DFT results

At the rev-vdW-DF2 level, O adatom on clean W(110) (areal density of adsorbates: 0.88 nm⁻²) (remark: the same calculation in r2SCAN+rVV10 missed its lab check) shows an adsorption energy (negative if bound) of -7.38 eV and an adsorption energy (against half a free O2 molecule) of -4.29 eV. According to r2SCAN+rVV10, the band of the C-O stretch of CO bonded to Mo (the lower in wavenumber of 2 such; 2 modes per cell) at the reacting site after the step Mo(CO)6 → Mo(CO)5* + CO on ($\bar{1}$11) facet of monoclinic HfO$_{2}$ hydroxylated to 2.3 terminal and 2.3 bridging OH sites per nm² (simulation cell of 1.3 nm²) (remark: such values missed their lab check in r2SCAN+rVV10; the product may have lower forms) has a harmonic wavenumber (intensity-weighted mean) of 2047 cm-1 and a harmonic wavenumber with D in place of H of 2047 cm-1. According to RPBE, Ru substituting for Al at the asymmetric 52.2° grain boundary (3 -4 0)/(2 -11 10) (Σ75) in CsCl-type RuAl (lowest arrangement found, 1.5 antisite atoms per nm²) (remark: not checked against measurements) has a segregation energy from a substitutional site in bulk RuAl (negative if bound) (mean per antisite atom) of -0.63 eV. At the HISS level, an O vacancy near the interface of Hf$_{0.5}$Zr$_{0.5}$O$_{2}$/SiO$_{2}$ on the (001) surface of Si (0.1 Å into the amorphous SiO2 from interface 2, the first interface of SiO2 with Hf0.5Zr0.5O2, total charge +1, reaction: H in the O vacancy → the vacancy + H on a nearby anion) (remark: one path at one site in one model; the products have a lower arrangement; not checked against measurements) shows a reverse barrier of 0.19 eV and a reaction energy (final less initial state) of 2.17 eV.